Simulation summary

underdense amorphous InGaZnO4 of density 5.24 g/cm³, Zn atom (bonded to 5 O; 2.54 Å from the defect) at an O vacancy (charge +2; the missing O was bonded to 2 In and 2 Zn; nearest metals In at 2.4 Å, Zn at 2.4 Å, Zn at 2.5 Å, In at 2.7 Å and Ga at 3.4 Å) | HSE06 on r²SCAN geometries (remark: such values missed their lab check; a learned potential made the glass) | quadrupole coupling C_Q of ⁶⁷Zn 20.5 MHz
amorphous In-Ga-Zn oxide (In:Ga:Zn = 2:1:2), Zn atom (bonded to 4 O at 1.87 to 2.16 Å), defect-free, quenched sample 2 | LAK on r²SCAN geometries (remark: such values missed their lab check; a learned potential made the glass) | quadrupole coupling C_Q of ⁶⁷Zn 33.9 MHz